a mean-field microkinetic model on RPBE//rev-vdW-DF2 (worse than guessing on published processes) predicts that thermal ALD of Mo on Mo(110) from MoCl5, then SiH(CH3)3 (doses: 10 Pa for 2 s then 100 Pa for 10 s, with 5 s purges) (remark: this model missed its lab check; saturation is unsure, as dense layers rebuild the surface; no growth of Mo, with solid C favoured; that may be false, as this functional puts deposition too far uphill) has a net GPC (Mo, 400 °C) of 0.00 atoms/nm².